Calculated properties

gas-phase dissociative electron attachment e⁻ + PdF(acac) → Pd(acac) + F⁻, acac: acetylacetonato by B2GP-PLYP-D3(BJ)//ωB97X-D3(BJ) (remark: not checked against measurements) => 0 K thermochemical limit for the reaction 0.08 eV
a-InGaZnO (In:Ga:Zn = 3:1:1), In atom (bonded to 5 O; 3.42 Å from the defect) at an O vacancy holding two H (charge +2; as one H on metal and a hydroxyl; the missing O was bonded to 1 In and 2 Ga; nearest metals Ga at 1.9 Å, Ga at 2.2 Å, In at 2.8 Å, In at 3.4 Å and In at 3.5 Å) by LAK on r2SCAN geometries (remark: such values missed their lab check, which had only other elements; a learned potential made the glass) => ¹¹⁵In C_Q 173 MHz
alpha-cristobalite SiO2 (101) surface carrying 4.9 × 10¹⁴ single silanols/cm², band of the Si-O stretch of OH bonded to Hf and Si (mixed with the torsion of OH bonded to Si; 2 modes per cell) at the reacting site before the step Hf-O-H* + Zr(NMe2)4 → Hf-O-Zr(NMe2)3* + HNMe2 (earlier: HfCl4 binds at O-H and loses Cl as HCl, then H2O replaces the grafted group's Cl with OH, releasing HCl (three times)), in-plane cell area of 1.6 nm² by r2SCAN+rVV10 (remark: not checked against measurements) => infrared intensity per cell for polarization perpendicular to the surface 44 km/mol
SiC (P63mc, no. 186), helium interstitial (He_i) at a (0001) double Shockley SF (DSSF) with (6,2) stacking, 4H polytype, Zhdanov notation read towards the Si face, charge state 0 by HSE06 on r2SCAN geometries (VASP) (remark: not checked against measurements; the roomier sites of the hexagonal layers at the fault's edges weren't tried) => segregation energy at the lowest site near the fault centre, negative if bound 0.559 eV
bare Nb(110), ordered monolayer of the thiol C10H5F17S (R-SH → RS* + ½ H2, R = 1H,1H,2H,2H-perfluorodecyl), 2.61 molecules per nm², 1 per cell by rev-vdW-DF2 (remark: not checked against measurements) => reaction energy per molecule relative to the uncoated surface and gas-phase molecules (negative = favorable) -3.39 eV, grafting energy per unit area from the vapour onto the ungrafted surface (negative = favourable) -8.8 eV/nm², bare-substrate work function 4.71 eV
F2 on a-HfO2 with 6.7 F per nm², molecular adsorbate, areal density 0.84 nm⁻² by r2SCAN+rVV10 (remark: partly dissociated, with a bond stretched by over 18%; one small patch, and a learned potential made the glass; the surface is metastable, as it has a lower form; at best metastable, as a reacted form is lower in r2SCAN+rVV10) => E_def,surf 0.30 eV, distortion energy of the adsorbate, E_dist,ads 0.77 eV, interaction energy of adsorbate and substrate frozen in their adsorbed geometries -1.57 eV, dispersion component of the adsorption energy from the nonlocal correlation functional -0.14 eV, zero-point vibrational energy difference upon adsorption 0.03 eV, highest harmonic vibrational frequency of the adsorbate 487 cm-1
amorphous In-Ga oxide (In:Ga = 1:1), In atom (bonded to 5 O; 3.71 Å from the defect) at an O vacancy holding one H (charge +1; as H on metal; the missing O was bonded to 3 Ga; nearest metals Ga at 1.7 Å, Ga at 2.0 Å, Ga at 2.3 Å, Ga at 3.3 Å and In at 3.5 Å) by r²SCAN (remark: such values missed their lab check, which had only other elements; a learned potential made the glass) => ¹¹⁵In C_Q -224 MHz, ηQ 0.85
rutile SnO2, zinc–gallium defect pair (Zn_Sn–Ga_Sn), charge -2, spin 1/2, about Cs symmetry, nucleus: Sn with 6 O at 1.99 to 2.14 Å, 2.14 Å from the atom with the most spin by PBEsol on HSE06 geometries (remark: the isotropic part lacks core polarization) => Fermi contact term of the ¹¹⁹Sn hyperfine interaction 208 MHz, axial component b of the tin-119 hyperfine tensor (A∥ = A_iso + 2b) 5.97 MHz